the aqueous cleavage of the Si-Si bond of Si(SiH3)2(OH)-SiH3 (a cluster model of silicon) by water (helped by NH3), 3 further explicit waters, etchant at 1 mol/L, associative path | ωB97M-V/SMD//B3LYP-D4 (remark: this method missed its lab check) | G_rel of the reactant complex (RC) at 25 °C, with the infinitely separated reactants set to zero: 20.5 kJ/mol | ΔG at 25 °C from the separated reactants to the first transition state (Si–O bond formation with hydrogen transfer): 64.3 kJ/mol | G(first intermediate, adduct) − G(separated reactants) at 25 °C: 51.3 kJ/mol | G_rel of intermediate 2 after bond scission and attachment of a new group to the center (25 °C, reference: separated reactants): 39.0 kJ/mol | Gibbs free energy of TS3 (H transfer) relative to the separated reactants at 25 °C: 41.2 kJ/mol | G(product complex) − G(separated reactants) at 25 °C: -69.5 kJ/mol